amorphous Ga-Zn oxide (Ga:Zn = 2:1), Zn atom (bonded to 4 O at 1.94 to 2.03 Å), defect-free, quenched sample 3
functional: DFT (r2SCAN)
remark: such values missed their lab check; a learned potential made the glass
quadrupole coupling C_Q of ⁶⁷Zn: -18.8 MHz
field-gradient asymmetry η: 0.54